At the r²SCAN+rVV10 level, YGaTiS5 (P-1) (no spin) shows an energy of formation of -1.48 eV per atom.
At the r²SCAN level, Mn3Ni14Be8Si3 (P4/mmm) shows a volume of 9.8 Å³ per atom.
At the PBE0 level, HfB2O5 (P21/c) shows a volume of 8.5 Å³ per atom.
According to r²SCAN+rVV10, Cr2Ge3O10 (Cm) has a density of 5.74 g/cm³ and a states at Fermi level of 0.04 per eV per atom.
At the r²SCAN with spin-orbit coupling in second variation level, Cr5Te8 (P-3m1) shows an orbital moment of the most magnetic atom in r2SCAN of -0.012 μB.
According to r²SCAN, LaFe2Ge2 (I4/mmm) has a shear modulus of 46 GPa and a Young's modulus of 120 GPa.
According to r²SCAN, the (11-20) surface of Ti5Mn2Pd3 (R-3m) has a work function of 4.21 eV.
According to r²SCAN, MgZrFe2Co2 (Imm2) has a volume of 14.0 Å³ per atom.
According to r²SCAN+D4, arsenic tritelluride (Ia-3) has a shear modulus of 15 GPa and a Young's modulus of 36 GPa.
At the r²SCAN level, ZrMo2O6 (Pbcn) shows a density of 6.10 g/cm³, an energy above competing phases of 46 meV/atom, a cohesive energy of 6.39 eV/atom and a states at Fermi level of 0.15 per eV per atom.
According to r²SCAN, HfFe2Co2Al8 (C2/m) has a volume of 13.8 Å³ per atom.
At the r²SCAN level, LiAgFeNbO5 (C2) shows a largest atomic moment of 3.59 μB, a magnetisation of 0.00 T and a lead of parallel spins over the best other order of -370 meV per magnetic atom.
At the r²SCAN level, PtSi2O6 (C2/c) shows a volume of 11.4 Å³ per atom.
At the HSE06 level, Na21CaZr12O35(NO2) (Pm) shows a net moment of 0.00 μB per atom.
According to r²SCAN, VAs (Cmcm) has an energy of formation of -0.66 eV per atom.
At the r²SCAN+rVV10 level, MgSc2WTe6 (P-1) shows a net moment of 0.00 μB per atom.
At the r²SCAN level, Zr2TiO6 (P-62m) shows a volume of 9.4 Å³ per atom.
At the r²SCAN level, RbSc3In3(NO2)F20 (P1) shows a calculated least direct gap of 4.07 eV.
At the r²SCAN level, V2ZnSn2 (Pbcm) shows a density of 7.45 g/cm³, an energy above competing phases of 125 meV/atom, a cohesive energy of 3.46 eV/atom and a states at Fermi level of 0.46 per eV per atom.
At the r²SCAN level, YNbO3 (Pca21) shows a density of 5.98 g/cm³, an energy above competing phases of -29 meV/atom and a cohesive energy of 7.13 eV/atom.
According to r²SCAN+rVV10, Fe2TiGa (Fm-3m) has a density of 7.28 g/cm³, an energy above competing phases of 103 meV/atom, a cohesive energy of 4.65 eV/atom and a states at Fermi level of 1.40 per eV per atom.
At the r²SCAN+U+rVV10 level, Fe3O3(OH)3·H2O (P21) shows an energy of formation of -1.39 eV per atom.
At the r²SCAN level, PtAu2MoO6 (P2/c) shows a density of 8.63 g/cm³, an energy above competing phases of 66 meV/atom and a cohesive energy of 4.49 eV/atom.
At the r²SCAN level, K2SrTc2O5F2 (I4/mmm) shows a shear modulus of 48 GPa and a Young's modulus of 124 GPa.